DFT results

When Sm2(SeO3)3 (space group #2) is calculated with r²SCAN+D4, the volume is 14.8 Å³ per atom.
We ran r²SCAN on V6CrGa (space group #139) and found that its density is 6.80 g/cm³, its energy above competing phases is 63 meV/atom, its cohesive energy is 4.38 eV/atom and its states at Fermi level is 0.78 per eV per atom.
We ran r²SCAN on Ba7Ru16VO48 (space group #157) and found that its density is 5.27 g/cm³, its energy above competing phases is 75 meV/atom and its cohesive energy is 5.16 eV/atom.
We ran r²SCAN+rVV10 on the (10-1) surface of Sc6Sb5Te (space group C2/m) and found that its surface energy is 0.70 J/m².
When BaZnIn (space group #12) is calculated with r²SCAN+rVV10, the volume is 28.5 Å³ per atom.
We ran a hydrogen-like model (on r²SCAN's band mass) on F on O's site in Ca3Ti2O7 (space group Cmc21) (remark: a hydrogen-like estimate) and found that its defect's deepest level by HSE06, from the nearer band edge is 0.00 eV and its F's donor level below the conduction-band bottom, by HSE06 is 0.00 eV.
We ran r²SCAN+U on Sr8Y3Cu8CrNb4O32 (space group #8) (remark: the magnetic order is undecided) and found that its net moment is 0.05 μB per atom.
We ran r²SCAN on Gd2BiO2 (space group #139) and found that its bulk modulus is 73 GPa.
When a (021)-oriented surface of PdCu5Ga2 (space group #55) is calculated with r²SCAN, the surface energy is 1.45 J/m².
We ran the study of doping limits (r²SCAN, against HSE06's band edges) on ordered Cd0.5Zn0.5O (space group #166) and found that its n-type doping limit below the conduction-band bottom is -1.17 eV and its p-type doping limit above the valence-band top is 0.70 eV.
We ran r²SCANh on B2AsP (space group #122) and found that its volume is 12.6 Å³ per atom.
We ran r²SCAN+rVV10 on ordered Ga0.125Al0.875Si2O6 (space group #1) and found that its density is 2.83 g/cm³, its energy above competing phases is 88 meV/atom and its cohesive energy is 6.23 eV/atom.